Task: estimate the GGA-PBE result for an atomically thin sheet of WMo3SSe7 (-2% in-plane biaxial strain).
Answer: effective mass of electrons 0.70 m_e

Task: estimate the GGA-PBE result for Ti2CSi (Pmm2) (+2.4% equibiaxial strain in (001)).
Answer: electronic density of states near the Fermi level (within about 0.2 eV) 0.572 states/eV per atom and mean Fermi velocity ⟨v_F⟩ 2.279 10⁵ m/s

Task: estimate the GGA-PBEsol result for GaScSi2O7 (C2).
Answer: computed smallest valence-to-conduction band gap at the same k-point 4.147 eV

Task: estimate the r²SCAN+rVV10 result for W2MoNbSe8 (P3m1) (at 4 gigapascals).
Answer: electronic density of states near the Fermi level (within about 0.4 eV) 0.202 states/eV per atom